DFT results

Q: What does hybrid DFT (HSE06) give for the (Zr_Hf + O_i) complex in hafnium dioxide (No. 29) (charge +1, spin 1/2, about C1 symmetry, nucleus: Hf with 7 O at 2.03 to 2.25 Å, 4.56 Å from the atom with the most spin) (remark: this charge is never the stable one; the electron may be partly the host's own; the isotropic part lacks core polarization)?
A: The principal ¹⁷⁷Hf hyperfine value (smallest in size) is 4.11 MHz, the principal ¹⁷⁷Hf hyperfine value (middle in size) is 4.15 MHz and the principal ¹⁷⁷Hf hyperfine value (largest in size) is 6.68 MHz.